First-principles data

| crystal | system | method | remark | quadrupole coupling C_Q of ¹⁷O [MHz] |
|---|---|---|---|---|
| underdense amorphous InGaZnO₄ of density 5.24 g/cm³ | O atom (bonded to 1 In, 2 Ga and 1 Zn at 1.93 to 2.27 Å), sample 3, generated by quenching, no defect introduced | r2SCAN with semicore states | such values missed their lab check; a learned potential made the glass | 1.04 |